Simulation summary

* N-doped Pca2₁ Hf0.5Zr0.5O2 with N substituting on 3.12% of the anion sublattice and compensating O vacancies on 1.56% of O sites, ε = 0% (biaxial), (001) film, Hf16Zr16O61N2 SQS supercell, uniform P reversal, spacer and polar layers trading places: r²SCAN+rVV10 mean anion displacement relative to the cations 0.553 angstrom, anion effective charge Z_eff averaged over its displacement -1.99 e